| Crystal | Space group | System | Method | Remark | Result |
|---|---|---|---|---|---|
| a-InGaZnO4 at a low density of 5.53 g/cm³ | - | O atom (neighbours Ga at 1.85 Å (which has 4 O), Ga at 1.87 Å (4 O), Zn at 2.02 Å (4 O)), melt-quench model no. 2, without defects, 1 eV smearing, energy calibration from the experimental ZnO peak position | LAK with a full core hole on r2SCAN geometries | such values missed their lab check; a learned potential made the glass | E_onset (O K-edge, σ = 0.25 Mb) 532.29 eV; O K-edge absorption centroid position in the 528–548 eV window 538.45 eV; location of the 1st of 2 maxima in the O K-edge absorption cross-section 535.7 eV; O K-edge NEXAFS peak energy (2nd peak out of 2) 543.6 eV |
| SiMe2(NMe2)2 adsorbed on bare Co(0001) | - | molecular adsorption, coverage 1.19 nm⁻² | r2SCAN+rVV10 | - | shortest bond length between an N atom of the adsorbate and an Co atom of the surface 2.25 angstrom; largest Δr(Si–N) upon adsorption 0.063 angstrom; largest Δr(C–N) upon adsorption 0.038 angstrom; largest Δr(Si–C) upon adsorption -0.016 angstrom |
| substitutional Sb on a threefold-coordinated Si site with three C neighbors near the 4H-SiC/SiO2 interface (polar faces) | - | d = 0.8 Å into 4H-SiC, interface 1: SiO2/Si-face 4H-SiC(0001) | TASK | one site in one model; one charge is only metastable; the same calculation in HSE06 missed its lab check | thermodynamic transition level ε(+2/+1) relative to the 4H-SiC valence band maximum -0.71 eV |
| isolated neutral Mg–Hf diatomic system | - | for the lowest-energy unrestricted determinant found | scalar-relativistic MP2 | unlike r2SCAN's | 2M_S at R = 0.3 Å 0.00; 2M_S at R = 0.6 Å 0.00; 2M_S at R = 1.4 Å 0.00; 2M_S at R = 1.8 Å 0.00; 2M_S at R = 2.2 Å 2 |
| cleavage of surface-bound acetylacetonate into adsorbed CH3C(O)CHC(CH2)O and one hydrogen adatom on the (10-15) face of Ru | - | acac: acetylacetonate | rev-vdW-DF2 | not checked against measurements | energy of reaction with all species adsorbed separately -0.31 eV |
| gaseous WCl5(NHMe) | - | name: pentachloro(methylamido)tungsten | r2SCAN-D4//ωB97X-D3(BJ) | not checked against measurements; the ion is at best metastable | adiabatic ionization energy 8.71 eV |
| Au-Cd compound Au3Cd | No. 221 | - | DFT-r2SCAN | not checked against measurements | EPC constant λ 0.370; electron–phonon transport coupling parameter 0.408; logarithmically averaged phonon energy ħω_log 7.12 meV |
| HfZrO4 | Pc | vacancy of Zr, polar orthorhombic phase, Hf and Zr in alternate (001) planes, charge -3, spin 1/2, about C1 symmetry, nucleus: Hf with 7 O at 2.01 to 2.31 Å, 4.17 Å from the atom with the most spin | r2SCAN on HSE06 geometries | this charge is never the stable one; the isotropic part lacks core polarization | isotropic component of the ¹⁷⁷Hf hyperfine tensor 18.3 MHz; b(¹⁷⁷Hf) in A∥ = a + 2b 3.43 MHz |
| O_i in amorphous In2O3 | - | site where the 0 charge state forms a peroxide anion, one O coordinated to three In at 2.21, 2.45 and 2.57 Å, the other to two In at 2.18 and 2.23 Å | DD-PBE0 | a learned potential made the glass; not checked against measurements, and a related check on crystals missed; a single hole may be bound too weakly; one site in one model; a lower form of another sort isn't counted | effective electron–electron correlation energy U -1.25 eV |
| bare Mo(110) surface | - | O atom (bonded to C, and to 2 Mo of the surface; one of 2 alike) of intact adsorbed Mo(CO)6, adsorbed at a surface density of 0.89 × 10¹⁴ per cm² | RPBE ΔSCF on r2SCAN+rVV10 geometries | not checked against measurements; partly dissociated, with a bond stretched by over 18% | chemical shift ΔE_b of the O 1s photoelectron line against C-bonded O in Mo hexacarbonyl vapour, on adding the substrate's work function before adsorption -3.93 eV |
| N2H4 adsorbed on clean Ge(100)-(2×2), primitive cell, buckled dimers | - | molecular adsorption, coverage 0.78 nm⁻² | rev-vdW-DF2//r2SCAN+rVV10 | the same calculation in r2SCAN+rVV10 missed its lab check | binding energy to the surface (negative if bound) -1.18 eV |
| O vacancy that has trapped two H in amorphous Ga2O3 | - | - | DFT-HSE06 | a learned potential made the glass; not checked against measurements | σ over sites of the H insertion energy per atom, from H2 gas into the vacancy, empty charge state 0, filled charge state 0, E_F = CBM 0.07 eV; σ over sites of the H insertion energy per atom, from H2 gas into the vacancy, empty charge state +2, filled charge state 0, E_F = CBM 0.40 eV |
| gaseous SiMe3(O2CH) | - | name: (formato)trimethylsilane | ωB97M-V//ωB97X-D3(BJ) | - | energy of the optimised cation relative to the vertically ionised molecule -1.23 eV |
| F/α-cristobalite SiO2(101) at a coverage of 4.9 nm⁻² | - | etch step (*O)3SiF + CF4(g) → (*O)2SiF2 + *OCF3 (CF4 breaking the Si-O back bond), simulation cell of 1.63 nm² | r2SCAN+rVV10 | charges from the smooth valence density | Bader charge of the reacting Si atom at the transition state 3.29 e; Bader charge of the reacting O atom at the transition state -1.54 e; Bader charge of the reacting C atom at the transition state 2.57 e; Bader charge of the reacting F atom at the transition state -0.79 e |
| CH3Cl* → CH3* + Cl* on Ni(111) | - | - | r2SCAN+rVV10//rev-vdW-DF2 | the same calculation in rev-vdW-DF2 missed its lab check | E_TS − E_IS, with the adsorbed reactant as initial state 0.33 eV; TS energy vs. gas-phase reactant -0.26 eV |
| SiF2CH3* → SiFCH3* + F* on the Si-terminated tetragonal MoSi2(112) surface | - | - | RPBE//rev-vdW-DF2 | not checked against measurements | energy of reaction with all species adsorbed separately 0.10 eV |
| gas-phase abstraction Cu(iPr-amd) + H → Cu(CH3CH(CH2)NC(CH3)NCH(CH3)CH3) + H2 | - | iPr-amd: N,N'-diisopropylacetamidinate | ωB97M-V//ωB97X-D3(BJ) | this method missed its lab check on activation energies | enthalpy of activation at 298 K (doublet pathway, from separated reactants) 14.4 kJ mol⁻¹ |
| beta-CuSe | - | structure optimized with r2SCAN, axes chosen so that c > b > a | LAK + Boltzmann transport with a constant relaxation time | the same calculation in r2SCAN missed its lab check on Hall coefficients for a constant mean free path; a component's sign depends on the scattering that is assumed; so anisotropic that a polycrystal's value can lie far from the mean | normal Hall coefficient at 295 K (low field along a, negative for n-type conduction) 0.142 ×10⁻¹⁰ m³/C; ordinary low-field Hall coefficient R_H for B ∥ b at 295 K (negative for electrons) 6.56 ×10⁻¹⁰ m³/C; R_H (ordinary, B → 0, B ∥ c, T = 295 K, negative if electron-like) 7.79 ×10⁻¹⁰ m³/C; ordinary Hall effect (OHE) coefficient averaged over orientations at 295 K (weak field, negative for electrons) 4.83 ×10⁻¹⁰ m³/C |
| amorphous In-Zn mixed oxide with a molar In-to-Zn ratio of 5:1 | - | In atom (bonded to 5 O at 2.10 to 2.20 Å), quenched sample no. 2, free of defects | HSE06 on r2SCAN geometries | such values missed their lab check, which had only other elements; a learned potential made the glass | ¹¹⁵In quadrupole coupling C_Q (eQV_zz/h) 245 MHz |
| a-In–Ga–Zn–O with cation ratio In:Ga:Zn = 2:2:1 | - | O atom (bonded to 3 In and 1 Zn at 1.97 to 2.30 Å), quenched sample no. 7, free of defects | r2SCAN with semicore states | such values missed their lab check; a learned potential made the glass | oxygen-17 quadrupolar coupling C_Q -2.70 MHz |
| Al(hfac)(CH3)2 adsorbed on Al-terminated θ-CuAl2(001) | - | hfac: hexafluoroacetylacetonate | rev-vdW-DF2 | - | ΔZPVE on adsorption -0.03 eV; total net Bader charge summed over the adsorbate atoms -1.85 e; ΔΦ upon adsorption (1 adsorbate per 1.83 nm²) 0.34 eV; wavenumber of the stiffest harmonic adsorbate mode 3086 cm-1 |
| dissociative electron ionisation of an isolated SiF2ClI molecule giving neutral SiFClI, F⁺ and 2 outgoing electrons | - | - | PBE0-D3(BJ)//ωB97X-D3(BJ) | not checked against measurements | 0 K thermochemical limit for the reaction 23.75 eV |
| surface reaction SiH2I* → SiH2* + I* on the Ni-terminated δ-Ni2Si(100) surface (axes b < a < c) | - | - | harmonic transition-state theory on RPBE//rev-vdW-DF2 | - | log10(k_rev/s⁻¹) at 300 °C, per site at unit coverages 7.6 |
| platinum iodide PtI4 | No. 61 | - | rev-vdW-DF2 | - | nearest-neighbor I-I distance 3.294 angstrom; minimum I-Pt distance 2.677 angstrom |
| a-InGaZnO (In:Ga:Zn = 1:3:2) with one O atom replaced by N | - | where the host O had bonds of 1.84 Å to Ga, 1.89 Å to Zn and 2.16 Å to In | HISS | a learned potential made the glass; not checked against measurements, and a related check on crystals missed; a single hole may be bound too weakly; one site in one model; may include the glass's own relaxation | effective electron–electron correlation energy U 1.22 eV |
| wurtzite GaN with Li on 12.5% of the cation sites and Ti on 25% of the cation sites | - | stress-free, one quasi-random Ga30Ti12Li6N48 cell | DFT (LDA) | not checked against measurements | static dielectric constant in the c-plane, strain-clamped 11.91; c-axis static dielectric constant, strain-clamped 16.62 |
| the reaction CHCO* → CHC* + O* on Rh(111) precovered with 6.0 CH3C per nm² | - | 1.01 nm² cell | harmonic transition-state theory on RPBE//rev-vdW-DF2 | - | log10 of the rate constant of the forward reaction in s⁻¹ at 200 °C -14.9; log10 of the rate constant of the forward reaction in s⁻¹ at 300 °C -10.0; log10 of the rate constant of the forward reaction in s⁻¹ at 400 °C -6.6; log10(k_rev/s⁻¹) at 300 °C, per site at unit coverages -0.3 |
| β-Si3N4 | P63/m | As on Si's site, charge -2, spin 1/2, about C1 symmetry, nucleus: Si with 4 N at 1.70 to 1.76 Å, 2.91 Å from the atom with the most spin | DFT-HSE06 | this charge is never the stable one; the isotropic part lacks core polarization | isotropic ²⁹Si hyperfine parameter A_iso -18.0 MHz; anisotropic ²⁹Si hyperfine constant b (A∥ = a + 2b) -1.19 MHz |
| gaseous Mg(NH2)(NEtMe) | - | name: amido(ethylmethylamido)magnesium | ωB97M-V without VV10//ωB97X-D3(BJ) | not checked against measurements | isotropic static electronic polarizability 12.3 Å3 |
| (0001) surface of graphite | - | one impact of a neutral 14 eV Ar atom, target at 0 K, bombarded at 60° to the normal, line of incidence 1.79 and 1.37 Å from two C atoms in the top surface plane, depth zero at the highest host atom, negative on the vacuum side | r2SCAN molecular dynamics | one trajectory, not a mean | depth of the impinging particle after 1.3 fs of simulation time -3.40 angstrom; depth of the impinging particle after 9.2 fs of simulation time -3.07 angstrom; depth of the impinging particle after 17.1 fs of simulation time -2.75 angstrom; depth of the impinging particle after 25.1 fs of simulation time -2.44 angstrom; depth of the impinging particle after 33.3 fs of simulation time -2.17 angstrom; depth of the impinging particle after 42 fs of simulation time -1.97 angstrom |
| a-In–Ga–Zn–O with cation ratio In:Ga:Zn = 3:2:1 | - | In atom (with a share of the trapped electrons; neighbours O at 2.13, 2.16, 2.16, 2.29 and 2.30 Å; nearest metal Zn at 2.89 Å; 2.92 Å from the defect) at an O vacancy holding one H (charge -1; as H on metal; the missing O was bonded to 2 In and 2 Ga; nearest metals In at 2.0 Å, In at 2.3 Å, Ga at 2.3 Å, Ga at 2.3 Å and In at 2.9 Å) | LAK on r2SCAN geometries | such values missed their lab check, which had only other elements; a learned potential made the glass; it may ionize in a larger cell; metals trap two of the electrons, and in HSE06 such forms are almost never as stable as charge +1; the sign means little, as η is near 1 | ¹¹⁵In quadrupole coupling C_Q (eQV_zz/h) -125 MHz; quadrupolar asymmetry parameter η_Q 0.94 |
| V_O near the Al2O3/In0.5Ga0.5As(001) interface (As-terminated In0.5Ga0.5As) | - | 3.6 Å into the amorphous Al2O3 from interface 1, the upper As-terminated (001) face of In0.5Ga0.5As against Al2O3, at a site bonded to 3 Al, Fermi level at the VBM of In0.5Ga0.5As, against O2 molecules | DFT-HSE06 | one site in one model; not checked against measurements | E^f (q = 0) 6.59 eV |